DFT results

compound, symmetry, case, theory, remark, highest zone-center phonon [cm⁻¹]
Y2AgGa, Amm2, -, MACE-MPA-0 (machine-learned potential), without LO-TO splitting, 146
Zn4Si, I4/m, -, DFT (PBEsol), without LO-TO splitting, 198
strontium thioaluminate, I422, in the BaAl2S4 lattice, PET-OMat-S (machine-learned potential), without LO-TO splitting, 491
SnInLa2, P4/mmm, in the La2InGa lattice, r2SCAN meta-GGA, without LO-TO splitting, 125
Cs2PdTe2, Immm, -, PET-OMAD-S (machine-learned potential), without LO-TO splitting, 198
Mo4NbAl, P-3m1, -, DFT (PBEsol), without LO-TO splitting, 379
In4N3Sb, R3m, -, PET-MAD-S 1.6 (machine-learned potential), without LO-TO splitting, 598
In2Ga4N3Sb3, P3m1, -, r2SCAN meta-GGA, without LO-TO splitting, 598